First-principles data

HSE06 gives a (100)-oriented surface of CaMn2NP in Cmcm (7.1 Å film) (remark: doubtful: it includes the strain energy of another functional's geometry) a surface energy σ of 0.99 J/m2.
r2SCAN predicts that a neutral H vacancy in Ca2NH in R-3m (28-atom cell) has a total magnetic moment per cell of 1 μB and a largest local magnetic moment (spin contribution) of 0.019 μB.
PBEsol gives La5Ga2 in C2/c a lowest Γ-point phonon frequency excluding acoustic modes (imaginary reported as negative) of 17.11 1/cm.
PET-MAD-S 1.6 (machine-learned potential) predicts that Ti3S in Cmcm has a formation energy from the elements of -0.95 eV atom⁻¹.
HSE06 gives a (100)-oriented surface of LaIrPdGa2 in P4/nmm (6.4 Å film) (remark: doubtful) an electronic density of states near the Fermi level (within about 0.2 eV) of 0.426 states/eV per atom.
HSE06 gives a Ga dopant on a Cd site in BeCd3Se4 in P-43m (1 in 12) a theoretical largest energy gap near the Fermi level of 1.763 eV and a theoretical energy gap between occupied and unoccupied states of 0.000 eV.
PET-OMat-S (machine-learned potential) predicts that ZrTiCo2Ni12 in I4/mmm has a bulk modulus K of 185 GPa.
PBEsol predicts that La substituting for Ba (20-fold site) in BaPt3 in C2/m (1 in 9) has a ΔE_sub of -1.22 eV.
r2SCAN predicts that a neutral interstitial B atom in MgPt5Ag2 in C2/m (32-atom cell) has an electronic density of states near the Fermi level (within about 0.4 eV) of 0.582 states/eV per atom.
PBEsol gives an Ir dopant on an Os site in CsRb2OsO4 in I-4m2 (1 in 4) (remark: doubtful: two programs disagree under PBEsol) a ΔE_sub of 0.93 eV.
mBEEF predicts that Cd3SSeTe in P63mc has a directional harmonic mean hole mass ⟨1/m_h*⟩⁻¹ of 0.357 m_e.
PBEsol gives a Ge dopant on a P site in GaAl3PAs3 in P3m1 (1 in 4) a ΔE_sub of 2.04 eV.